DFT results

| crystal | system | theory | remark | result |
|---|---|---|---|---|
| SF6 adsorbed on Ru(0001) precovered with 1 ML H in fcc hollows | molecular adsorbate, areal density 0.99 nm⁻² | r2SCAN+rVV10 | - | net Bader charge on the adsorbate -0.03 e; work function change on adsorption -0.07 eV |
| HCl adsorbed on hydroxylated rutile SnO2(110), with 4.7 terminal OH and 4.7 bridging OH per nm² | coverage 0.78 per nm², intact | r2SCAN+rVV10 | at best metastable, as a reacted form is lower in r2SCAN+rVV10 | net Bader charge on the adsorbate -0.09 e; vacuum level shift on adsorption 0.55 eV |
| SiI adsorbed on the Si-terminated Mo3Si(110) surface | - | rev-vdW-DF2 | - | net Bader charge on the adsorbate -0.21 e; work function change on adsorption (one adsorbate per 1.35 nm²) 0.15 eV; highest harmonic wavenumber of the adsorbate 453 cm-1 |
| SF6 adsorbed on hydroxylated wurtzite ZnO(10-10), with 3.0 terminal OH, 3.0 bridging OH and 3.0 H2O per nm² | molecular adsorbate, areal density 0.75 nm⁻² | r2SCAN+rVV10 | - | net Bader charge on the adsorbate -0.03 e; vacuum level shift on adsorption -0.05 eV |